{"formula": "ordered Sc3Te0.5Se0.5", "sg": "Amm2, No. 38", "case": "+2% equibiaxial strain in (001)", "xc": "r2SCAN", "length of lattice vector a [angstrom]": 8.926, "cell parameter along the b axis [angstrom]": 3.759, "lattice parameter c [angstrom]": 11.02, "mass density [g/cm3]": 4.278, "mean nearest-neighbor separation [angstrom]": 2.874, "shortest bond length from Sc to its first coordination sphere [angstrom]": 2.803}
{"formula": "Ru3PtAl4", "sg": "R-3m, No. 166", "xc": "r2SCAN", "length of lattice vector a [angstrom]": 4.228, "lattice parameter c [angstrom]": 20.74, "mass density [g/cm3]": 9.407, "mean nearest-neighbor separation [angstrom]": 2.554, "shortest bond length from Ru to its first coordination sphere [angstrom]": 2.528, "maximum distance from Ru to its first-shell neighbors [angstrom]": 3.023}
{"formula": "Ta3TiC2Pb2", "sg": "P3m1, No. 156", "xc": "r2SCAN", "mass density [g/cm3]": 13.22, "mean nearest-neighbor separation [angstrom]": 2.394, "length of lattice vector a [angstrom]": 3.285, "lattice parameter c [angstrom]": 13.84, "mean Pb-site bond distance (CN = 6) [angstrom]": 3.042}
{"formula": "Sr2BiTaO6", "sg": "Amm2, No. 38", "xc": "r2SCAN", "electron effective mass m* [mₑ]": 0.90}
{"formula": "ordered Nb3In0.25Al0.75", "sg": "Pmmm, No. 47", "case": "uniaxial [010] strain of -1.5%", "xc": "PBEsol", "cell volume per atom [A^3/atom]": 17}
{"formula": "Fe4Co8SiGe3", "sg": "Pm-3m, No. 221", "xc": "PBEsol", "cell volume per atom [A^3/atom]": 11}
{"formula": "V6Ni3Pt", "sg": "Amm2, No. 38", "case": "at 4 GPa", "xc": "r2SCAN", "maximum distance from Pt to its first-shell neighbors [angstrom]": 2.658, "relative volume change [%]": -1.706}
{"formula": "YCu2GeP", "sg": "I4mm, No. 107", "xc": "vdW-DF2", "remark": "doubtful: it includes the strain energy of another functional's geometry", "enthalpy of formation [eV per atom]": -0.3}
{"formula": "CaPtPd2", "sg": "P4/mmm, No. 123", "xc": "MS-PBEl", "DOS within ~0.2 eV of E_F [states/eV per atom]": 0.912, "mean Fermi velocity ⟨v_F⟩ [10⁵ m/s]": 3.466}
{"formula": "Hg3S2Se", "sg": "P63mc", "case": "+3% biaxial strain in the (0001) plane", "xc": "MS0", "cell volume per atom [A^3/atom]": 28}
{"formula": "Pt8SbP2", "sg": "C2/m", "xc": "PET-OMat-S (machine-learned potential)", "enthalpy of formation [eV per atom]": -0.3}
{"formula": "K2RuF6", "sg": "P-3m1", "xc": "HSE06", "net magnetization [μB/atom]": 0.2}